Computed values

crystal; system; method; remark; isotropic component of the ¹⁷⁷Hf hyperfine tensor [MHz]; b(¹⁷⁷Hf) in A∥ = a + 2b [MHz]
monoclinic hafnium oxide; vacant Hf site, charge -3, spin 1/2, about C1 symmetry, nucleus: Hf with 7 O at 2.05 to 2.25 Å, 4.05 Å from the atom with the most spin; PBEsol on HSE06 geometries; "this charge is never the stable one; the isotropic part lacks core polarization"; 9.99; 3.51